First-principles data

formula  space group  theory  magnetic moment [μB per atom]
MoV3Se8  C2/m  LDA  0.2